DFT results

Si at the Σ3 (112)[1-10] symmetric tilt grain boundary (coherent twin) in bcc Mo, 1.37 solute atoms per nm² by RPBE (remark: the same calculation in r2SCAN missed its lab check) => strongest-binding-site segregation energy, relative to the most stable site in bulk Mo (negative if bound) -0.18 eV